DFT results

With r2SCAN+rVV10, we obtain for sodium hexachlorostannate (Na2SnCl6) [P-31m, #162] a density of 2.84 g/cm³, an energy above competing phases of 52 meV/atom and a cohesive energy of 3.12 eV/atom.
Calculations on TlHf2TiS6 [P-62m, #189] with r²SCAN yield a density of 5.47 g/cm³, a cohesive energy of 5.27 eV/atom and a states at Fermi level of 0.44 per eV per atom.
With r²SCAN, we obtain for Tb2Mo2C3 [C2/m, #12] a density of 8.67 g/cm³, an energy above competing phases of -55 meV/atom and a states at Fermi level of 0.22 per eV per atom.
Calculations on Ta6AsSe [P21/m] with r²SCAN yield a density of 14.17 g/cm³, an energy above competing phases of 63 meV/atom, a cohesive energy of 6.98 eV/atom and a states at Fermi level of 0.42 per eV per atom.
Calculations on BaTh3Au2 [P4/mmm, #123] with r²SCAN yield a density of 11.26 g/cm³, an energy above competing phases of 0 meV/atom, a cohesive energy of 4.94 eV/atom and a states at Fermi level of 0.90 per eV per atom.
With r²SCAN, we obtain for KLi5Nb6O12 [P-3m1, #164] a density of 5.68 g/cm³, an energy above competing phases of 9 meV/atom and a cohesive energy of 5.95 eV/atom.
Calculations on TiCuHg2 [I-4m2, #119] with r²SCAN yield a density of 12.17 g/cm³, an energy above competing phases of 227 meV/atom, a cohesive energy of 2.22 eV/atom and a states at Fermi level of 0.41 per eV per atom.
With r²SCAN, we obtain for Ba3Sb2O3 [R-3, #148] a density of 4.57 g/cm³, an energy above competing phases of 257 meV/atom and a cohesive energy of 4.33 eV/atom.
When TiF4 (Pnma) is measured, the density is 2.798 g/cm³ (293.7 K) and the cohesive energy is 5.06 eV per atom (heats of formation). Calculations on titanium tetrafluoride (TiF4) [I4/mmm, #139] with r²SCAN yield a density of 3.38 g/cm³ and a cohesive energy of 5.19 eV/atom.
With r²SCAN, we obtain for MgRh3Te6 [P-31c, #163] a density of 7.43 g/cm³, an energy above competing phases of 33 meV/atom, a cohesive energy of 3.71 eV/atom and a states at Fermi level of 0.22 per eV per atom.
Calculations on tetragonal YOCl [P4/nmm] with r2SCAN+rVV10 yield a density of 4.66 g/cm³ and a cohesive energy of 6.34 eV/atom.
Calculations on Ba3Gd2Y2O9 [R3] with r²SCAN yield a density of 6.28 g/cm³, an energy above competing phases of 10 meV/atom and a cohesive energy of 6.42 eV/atom.